First-principles data

Q: What does r²SCAN+rVV10 give for the band of the umbrella of GeH3 bonded to Ge (one mode per cell) at the reacting site before the step GeH3* → GeH* + H2(g) (at the two atoms of one dimer (Ge-GeH3 and Ge-H)) on otherwise H-covered Ge(001)-2×1 (2.6 nm² cell) (remark: not checked against measurements; this method's intensities are noisy on Si and Ge, and weak ones by twofold or more)?
A: The infrared intensity I⊥ (per cell, field perpendicular to the surface plane) is 120 km/mol.

Q: What does DFT-PBEsol give for the band of the umbrella of SiH3 bonded to Si (one mode per cell) at the reacting site after the step SiH4(g) → SiH3* + H* (at two neighbouring top atoms (bare Si and bare Si)) on H/Si(111) (H-capped everywhere but the reacting site) (slab model with a cell area of 1.2 nm²) (remark: not checked against measurements; the product may have lower forms; rough, from few k-points)?
A: The infrared intensity per cell, sum of the two in-plane polarizations is 0.0 km/mol.

Task: estimate the rev-vdW-DF2 result for the band of the O-H stretch of hydrogen-bonded OH bonded to two Al (the 3rd highest in wavenumber of 4 such; one mode per cell) at the reacting site before the step O-H* + O-MoF5* → (O)2MoF4* + HF (earlier: MoF6 binds at O-H and loses F as HF) on hydroxylated α-Al2O3(0001), with 15.3 bridging OH per nm² (1.4 nm² cell) (remark: not checked against measurements).
Answer: infrared intensity I⊥ (per cell, field perpendicular to the surface plane) 6.3 km/mol

Task: estimate the DFT-PBEsol result for the band of the O-H stretch of hydrogen-bonded OH bonded to Si (one mode per cell) at the reacting site after the step Hf-O-H* + HfCl4 → Hf-O-HfCl3* + HCl (earlier: HfCl4 binds at O-H and loses Cl as HCl, then H2O replaces the grafted group's Cl with OH, releasing HCl (three times)) on α-cristobalite SiO2(101) with 4.9 single silanols per nm² (1.6 nm² cell) (remark: not checked against measurements; the product may have lower forms; rough, from few k-points).
Answer: infrared intensity per cell, sum of the two in-plane polarizations 1300 km/mol

Q: What does rev-vdW-DF2 give for the band of the C-H stretch of CH bonded to C and Si (2 modes per cell) at the reacting site after the step C2H2(g) → C2H2* (at the two atoms of one dimer (bare Si and bare Si)) on otherwise H-covered 3C-SiC(001)-2×1 (1.5 nm² cell) (remark: not checked against measurements; the product may have lower forms)?
A: The infrared intensity I⊥ (per cell, field perpendicular to the surface plane) is 19 km/mol.

Q: What does r²SCAN+rVV10 give for the band of the twist of NH2 bonded to Hf and Si (one mode per cell) at the reacting site after the step N-H* + Hf(NMe2)4 → N-Hf(NMe2)3* + HNMe2 on (0001)-oriented β-Si3N4 with 6.0 NH2 and 6.0 NH surface species per nm² (slab model with a cell area of 1.5 nm²) (remark: not checked against measurements; the product may have lower forms)?
A: The infrared intensity I⊥ (per cell, field perpendicular to the surface plane) is 2.0 km/mol.

Task: estimate the DFT-PBEsol result for the band of the rock of AsH2 bonded to Si (one mode per cell) at the reacting site after the step AsH3(g) → AsH2* + H* (at the two atoms of one dimer (bare Si and bare Si)) on clean Si0.5Ge0.5(001)-2×1 (slab model with a cell area of 2.5 nm²) (remark: not checked against measurements; the product may have lower forms; rough, from few k-points).
Answer: infrared intensity per cell, sum of the two in-plane polarizations 64 km/mol

Task: estimate the DFT-PBEsol result for the band of the N-H stretch of NH bonded to three Ga (one mode per cell) at the reacting site after the step H2O(g) → OH* + H* (at two bonded surface atoms (bare Ga and bare N)) on clean GaN(10-10) (slab model with a cell area of 1.3 nm²) (remark: not checked against measurements; the product may have lower forms).
Answer: infrared intensity I⊥ (per cell, field perpendicular to the surface plane) 6.0 km/mol

Q: What does DFT-PBEsol give for the band of the antisymmetric N-H stretch of NH2 bonded to Al (one mode per cell) at the reacting site after the step N-H* + Hf(NEtMe)4 → N-Hf(NEtMe)3* + HNEtMe on NH2/H-terminated AlN(10-10) (one NH2 on each surface Al, one H on each surface N) (slab model with a cell area of 0.9 nm²) (remark: not checked against measurements; the product may have lower forms; rough, from few k-points)?
A: The infrared intensity per cell, sum of the two in-plane polarizations is 130 km/mol.

Task: estimate the r²SCAN+rVV10 result for the band of the O-H stretch of OH bonded to two Hf (one mode per cell) at the reacting site before the step O-HfCl3* + H2O → O-HfCl2(OH)* + HCl (earlier: HfCl4 binds at O-H and loses Cl as HCl) on hydroxylated m-HfO2(-111) (2.3 terminal OH and 2.3 μ-OH per nm²) (slab model with a cell area of 1.3 nm²) (remark: not checked against measurements).
Answer: infrared intensity I⊥ (per cell, field perpendicular to the surface plane) 1.9 km/mol

Task: estimate the DFT-PBEsol result for the band of the bend of OH bonded to Ga and In (the 3rd highest in wavenumber of 3 such; 2 modes per cell) on amorphous InGaZnO4 surface model (OH coverage = 6.9 nm⁻²) (slab model with a cell area of 1.2 nm²) (remark: not checked against measurements; one small patch, and a learned potential made the glass; rough, from few k-points).
Answer: infrared intensity per cell, sum of the two in-plane polarizations 250 km/mol

Q: What does DFT-PBEsol give for the band of the Ru-N stretch of NH2 bonded to N and Ru (mixed with the skeletal bend at NH bonded to N and two Ru; one mode per cell) at the reacting site after the step N2H4 → NHNH2* + H* (N2H4 dissociates at a bond to H) on bare Ru(0001) (1.0 nm² cell) (remark: not checked against measurements; the product may have lower forms)?
A: The infrared intensity I⊥ (per cell, field perpendicular to the surface plane) is 0.4 km/mol.